DFT results

SevenNet-l3i5 (machine-learned potential) run on NaLaTi2O6 in R3, #146 finished: lowest optical phonon at the zone centre (negative if imaginary) = 53.86 cm⁻¹
DFT (PBEsol) run on Na2SrO2 in P-3m1, #164 finished: lowest optical phonon at the zone centre (negative if imaginary) = 133.7 cm⁻¹, mean lattice thermal conductivity at 300 K = 4.208 W/(m K), lattice thermal conductivity across the c axis at 300 K = 4.678 W/(m K), lattice thermal conductivity along the c axis at 300 K = 3.268 W/(m K), mean lattice thermal conductivity at 300 K with a single isotope of each element = 4.213 W/(m K)
DFT (PBEsol) run on Pb3ZnSeTe3 in Cm, #8 finished: lowest optical phonon at the zone centre (negative if imaginary) = 27.77 cm⁻¹
DFT (PBEsol) run on Ga2SiSe in I-42d, #122, -0.5% biaxial strain in the (100) plane finished: lowest optical phonon at the zone centre (negative if imaginary) = 66.16 cm⁻¹
r2SCAN meta-GGA run on LaGaAl in P63/mmc, #194 finished: lowest optical phonon at the zone centre (negative if imaginary) = 62.86 cm⁻¹
DFT (PBEsol) run on SmTlSe2 in R-3m, #166 finished: lowest optical phonon at the zone centre (negative if imaginary) = 45.82 cm⁻¹
r2SCAN meta-GGA run on CdZn4S2Te3 in R3m, #160, +0.8% biaxial strain in the (10-10) plane finished: lowest optical phonon at the zone centre (negative if imaginary) = 28.69 cm⁻¹
DFT (PBEsol) run on CdSnO3 in Cmcm, #63, on the lattice of SrSnO3 finished: lowest optical phonon at the zone centre (negative if imaginary) = 16.68 cm⁻¹
DFT (PBEsol) run on BaWSe4 in I41/a, #88 finished: lowest optical phonon at the zone centre (negative if imaginary) = -25.92 cm⁻¹
r2SCAN meta-GGA run on Zn6Se2Te3S in C2, #5 finished: lowest optical phonon at the zone centre (negative if imaginary) = -86.28 cm⁻¹
HSE06 hybrid DFT run on TiNbAl in P63/mmc, #194, +2.4% shear strain between [11-20] and [1-100] finished: lowest optical phonon at the zone centre (negative if imaginary) = 127.2 cm⁻¹
GFN1-xTB (tight binding) run on Al4SbP3 in P21 finished: lowest optical phonon at the zone centre (negative if imaginary) = 56.25 cm⁻¹
HSE06 hybrid DFT run on CaInN in P4/nmm, #129, on the lattice of SrInN finished: lowest optical phonon at the zone centre (negative if imaginary) = 76.48 cm⁻¹
r2SCAN meta-GGA run on Bi2S3 in R-3c, #167, -0.8% uniaxial strain along [0001] finished: lowest optical phonon at the zone centre (negative if imaginary) = 39.11 cm⁻¹
HSE06 hybrid DFT run on Sr2ScO4 in I4/mmm finished: lowest optical phonon at the zone centre (negative if imaginary) = 68.89 cm⁻¹
DFT (PBEsol) run on B2Al4Sb5As in P3m1, #156 finished: lowest optical phonon at the zone centre (negative if imaginary) = 34.21 cm⁻¹